Calculated properties

monoclinic intermetallic IrNiCu4Ag (space group Cm); DFT (r2SCAN); electronic density of states near the Fermi level (within about 0.4 eV): 0.659 states/eV per atom; formation energy referenced to the Cm phases of IrNiCu5 and IrNiAg5: 51.80 meV atom⁻¹
monoclinic Zn2SrK2Se3S (space group Cm); DFT (PBEsol); directional harmonic mean hole mass ⟨1/mh*⟩⁻¹: 0.699 m0
HfZrTi3N5 (space group I4mm), C substituting for N (next to 1 Hf, 4 Ti and 1 Zr), 4% C; BEEF-vdW; electronic density of states near the Fermi level (within about 0.4 eV): 0.420 states/eV per atom
monoclinic indium telluride (In2Te5) (space group C2/m), 2D sheet, 1 layer; r2SCAN+D3(BJ)-ATM; formation energy per atom: -0.23 eV per atom
ScHfPt6 (space group P4/mmm); DFT (r2SCAN); cell parameter a: 3.997 Å; c-axis lattice parameter: 7.970 Å; density: 18.18 g/cm^3; nearest-neighbor distance averaged over all atoms: 2.817 Å; Pt–neighbour distance averaged over the 12 closest atoms: 2.823 Å
tetragonal barium rhodium bismuth nitride (Ba2RhBiN) (space group P4/mmm), boron substituting for nitrogen (B_{N}), 1 in 6; DFT (PBEsol) (remark: doubtful: the cell isn't fully relaxed); electronic density of states near the Fermi level (within about 0.4 eV): 0.551 states/eV per atom
tetragonal hafnium iron germanide (HfFeGe) (space group I4/mmm), (001) slab, 6.6 Å film; optB86b-vdW (remark: doubtful); WF: 3.63 eV
intermetallic BaMgAu, (101)-oriented film, about 12 Å thick (on the ordered crystal's own axes), with Si for the outermost Au; DFT (PBEsol); nearest-neighbor distance averaged over all atoms: 2.903 Å; z_max − z_min of the atomic positions: 10.63 Å; distance from a substituted site to the nearest host atom in the film: 2.582 Å
CaMgSe2 (space group Amm2); BLYP (remark: doubtful: it includes the strain energy of another functional's geometry); formation energy referenced to the P63mc phases of MgSe and CaSe: 57.77 meV atom⁻¹
monoclinic Y6AsSe5 (space group C2/m), (010) slab, 6.0 Å film; hybrid DFT (HSE06); calculated electronic band gap: 0.00 eV
tetragonal ZrGeO4 (space group I4_1/amd), (110) slab, 7.1 Å film; SevenNet-l3i5+D3(BJ) (machine-learned potential); γ_surf: 1.36 J m-2
monoclinic intermetallic Sr2AgAl (space group P2_1/m); DFT (PBEsol); V/N: 31.6 Å³/atom
MgSc2Hf (space group R-3m), (10-10) surface, 4.6 Å film; HSE12; electronic density of states near the Fermi level (within about 0.2 eV): 0.899 states/eV per atom
monoclinic NbTeSeI2 (space group C2/m), 2D sheet, 1 layer; HSE06+D3; calculated direct gap Eg,dir: 2.022 eV
tetragonal ordered Ga0.8Al0.2As (space group I-4m2), neutral antisite gallium on the aluminum sublattice (Ga_{Al}), 50-atom cell; hybrid DFT (HSE06); calculated widest gap in the density of states around EF: 1.550 eV; calculated E_LUMO − E_HOMO: 1.550 eV; vs lab value: Ga0.8Al0.2As (alloy, F-43m): band gap 1.7 eV (film, host layers of quantum well solar cell)
Sr2Rh3Zn (space group R-3m), neutral Zn vacancy, 24-atom cell; optB88-vdW; electronic density of states near the Fermi level (within about 0.4 eV): 1.020 states/eV per atom
monoclinic H2VO3 (space group C2/c), tantalum substituting for vanadium (Ta_{V}), 25% Ta; DFT (PBEsol); total spin magnetic moment of the cell: 4 Bohr magnetons; max. atomic spin moment ms: 1.548 Bohr magnetons
monoclinic WNiO4, hydrogen substituting for oxygen (H_{O}) (next to 1 Ni and 2 W), 6.25% H; DFT (r2SCAN) (remark: not the ground state); cell parameter a: 4.578 Å; unit cell dimension b: 5.671 Å; c-axis lattice parameter: 4.899 Å; ⟨dNN⟩ (dopant site, 3-fold coordination): 2.061 Å; relative change in mean atomic volume: -0.013 %
hexagonal magnesium silicide (Mg9Si5) (space group P6_3/m), nickel substituting for silicon (Ni_{Si}) (site 2 of 3), 1 in 10; hybrid DFT (HSE06); electronic density of states near the Fermi level (within about 0.4 eV): 0.179 states/eV per atom
chalcopyrite ZnSiAs2 (space group I-42d), gallium substituting for silicon (Ga_{Si}), 1 in 8; hybrid DFT (HSE06); calculated widest gap in the density of states around EF: 1.811 eV; calculated E_LUMO − E_HOMO: 0.000 eV; vs lab value: undoped ZnSiAs2 (I-42d): band gap 1.74 eV
hexagonal titanium copper telluride (Ti6CuTe2) (space group P-62m), (10-10) slab, 18.3 Å film; DFT (PBEsol); WF: 3.76 eV
tetragonal calcium iron nickel silicide (CaFeNiSi2) (space group I-4m2), chromium substituting for iron (Cr_{Fe}), 1 in 5; DFT (r2SCAN); electronic density of states near the Fermi level (within about 0.4 eV): 0.634 states/eV per atom; spin polarization near the Fermi level: -8.92 %; total spin magnetic moment of the cell: 9.195 Bohr magnetons; max. atomic spin moment ms: 2.842 Bohr magnetons
tetragonal intermetallic Ti3Fe2Pd (space group P4/mmm), (110) slab, 6.1 Å film; r2SCAN+rVV10; γ_surf: 2.62 J m-2
Fe10GaAl5 (space group C2); DFT (r2SCAN); electronic density of states near the Fermi level (within about 0.4 eV): 0.535 states/eV per atom; spin polarization near the Fermi level: -49.43 %; max. atomic spin moment ms: 2.712 Bohr magnetons
monoclinic calcium aluminum bismuth oxide (Ca2AlBiO6) (space group P2_1/c), (010) slab, 11.1 Å film; hybrid DFT (HSE06); γ_surf: 1.28 J m-2
tetragonal intermetallic La14InSn (space group P4/mmm), neutral lanthanum vacancy defect (v_{La}) (site 4 of 5), 32-atom cell, from the pure elements; hybrid DFT (HSE06) (remark: doubtful: it includes the strain energy of another functional's geometry); E_form: 1.48 eV
cubic intermetallic MnRh2In (space group Fm-3m), lead substituting for indium (Pb_{In}), 1 in 8; DFT (r2SCAN) (remark: not the ground state); electronic density of states near the Fermi level (within about 0.4 eV): 0.437 states/eV per atom; spin polarization near the Fermi level: 32.82 %; max. atomic spin moment ms: 4.085 Bohr magnetons
orthorhombic Al2GaCuIr2Ti3 (space group Amm2), (010) slab, 18.6 Å film; DFT (r2SCAN); WF: 4.42 eV
tetragonal InBa2O3Br (space group P4/nmm), (100) slab, 10.6 Å film; hybrid DFT (HSE06); electron affinity (EA): 2.63 eV
delafossite CuAlO2 (space group R-3m), Pd substituting for Al, 1 in 13; DFT (PBEsol); total spin magnetic moment of the cell: 1 Bohr magnetons; max. atomic spin moment ms: 0.544 Bohr magnetons
trigonal intermetallic TiTa6Nb2 (space group P-3m1), manganese substituting for niobium (Mn_{Nb}), 1 in 8; DFT (r2SCAN) (remark: doubtful); energy of substitution: 0.51 eV
tetragonal lanthanum tantalum oxide (LaTaO4) (space group I4_1/a), (101) slab, 14.6 Å film; hybrid DFT (HSE06) (remark: doubtful: it includes the strain energy of another functional's geometry); γ_surf: 0.95 J m-2